Formula	System	Method	Remark	Energy change on adsorption of the intact molecule (negative if bound) [eV]
methylated a-SiO2 (SiOCH model) with 2.8 Si-CH3 and 1.4 OH per nm²	trimethoxy(phenyl)silane adsorbed, 1.45 nm² supercell	rev-vdW-DF2//r²SCAN+rVV10	not checked against measurements; one patch of a glass that a learned potential made; the slab may have a lower form	-1.05
amorphous Si3N4 with 4.3 NH2 and 4.3 NH per 100 Å² of surface	CF3C2H4SH adsorbed, 1.16 nm² supercell	ωB97M-V//r²SCAN+rVV10	not checked against measurements; one patch of a glass that a learned potential made; the slab has a lower form	-0.78
bare Ru(0001)	AlCl3 adsorbed, 1.01 nm² cell	r²SCAN+rVV10	-	-2.65